Computed values

Task: estimate the r2SCAN result for Mn2FeNi (Pmm2) (at 2 GPa) (remark: without LO-TO splitting).
Answer: highest Γ-point phonon frequency 337 cm-1